Computed values

## amorphous InGaZnO4 of low density (5.24 g/cm³)
r²SCAN results
remark: a learned potential made the glass; not checked against measurements
mean electron effective mass: 0.273 m_e

## amorphous indium aluminum zinc oxide with In:Al:Zn = 1:1:1
TASK results
remark: a learned potential made the glass; not checked against measurements
mean electron effective mass: 0.383 m_e

## amorphous indium hafnium zinc oxide with In:Hf:Zn = 3:1:2
r²SCAN results
remark: a learned potential made the glass; not checked against measurements
mean electron effective mass: 0.272 m_e
electronic dielectric constant: 4.41
density: 7.16 g/cm³

## amorphous In-Ti oxide (In:Ti = 5:1)
HSE results
remark: a learned potential made the glass; not checked against measurements
mean electron effective mass: 0.302 m_e